Calculated properties

rSCAN gives MoRu in P-6m2 (remark: doubtful: it includes the strain energy of another functional's geometry) a relative energy E_rel (reference: P3̄m1 structure) of -51.97 meV/atom.